First-principles data

hybrid DFT (HSE06) run on CuGaPt2 (space group I4/mmm, No. 139), neutral Cu antisite on the Pt site, pure-element reservoirs, 32-atom supercell (remark: doubtful: it includes the strain energy of another functional's geometry) finished: formation energy E_f = 0.83 eV
r2SCAN+D4 run on hexagonal LaBr3 (space group P63/m), (0001) surface, 15.6 Å film finished: electron affinity = 3.39 eV
DFT (r2SCAN) run on Co2Pt3 (1 1 0) surface (space group I4/mmm, No. 139), 5.7 Å slab finished: magnetic moment per atom = 1.12 μB/atom
AM05 run on Al3Co2Mn (space group P4/mmm, No. 123), neutral Mn antisite on the Co site, calculated in a cell of 24 atoms finished: N(E) within ~0.4 eV of EF = 0.608 states/eV per atom, spin polarisation in the vicinity of the Fermi level = -33.03 %, total spin moment per cell = 8.413 μ_B, maximum site-projected spin moment = 2.026 μ_B
DFT (PBEsol) run on MgSeTe3Zn3 (space group Cm, No. 8) finished: theoretical bandgap = 0.99 eV
PET-OMAD-S (machine-learned potential) run on Mo2Si5Ti4 (space group C2/c, No. 15), Ga-for-Si substitution (next to 4 Mo, 2 Si and 4 Ti), 1 out of 20 finished: substitution energy E_sub = 0.81 eV
r2SCAN-L run on B6LaY2 (space group R-3m, No. 166) finished: N(E) within ~0.4 eV of EF = 0.385 states/eV per atom, alloy formation enthalpy from the P6/mmm parent compounds YB2 and LaB2 = 47.28 meV/atom
DFT (PBEsol) run on orthorhombic perovskite BaHfS3 (0 0 1) surface, 10.4 Å slab (remark: doubtful: the cells may differ in a second way, such as a distortion that only some of them made, so their differences needn't come from the stated change) finished: ionization potential = 5.83 eV
MS1 run on Au6CaLa5 (1 0 0) surface (space group Immm, No. 71), 7.9 Å slab (remark: doubtful: it includes the strain energy of another functional's geometry) finished: surface energy = 0.75 J m⁻²
r2SCAN+SOC run on AgAlAu4Zn2 (space group R-3m, No. 166), neutral Au antisite on the Ag site, calculated in a cell of 32 atoms finished: N(E) within ~0.4 eV of EF = 0.256 states/eV per atom
HSE12s run on C4MoTi2V (11-20) surface (space group R3m, No. 160), 7.5 Å slab finished: theoretical bandgap = 0.00 eV
DFT (PBEsol) run on LaO6RuSb (space group P312, No. 149) finished: polycrystalline shear modulus in the Voigt-Reuss-Hill approximation = 51.57 GPa, Hill-averaged Young's modulus = 138.1 GPa, second-order elastic constant C11 = 246.9 GPa, second-order elastic constant C12 = 136.4 GPa, second-order elastic constant C13 = 102.0 GPa, second-order elastic constant C33 = 162.1 GPa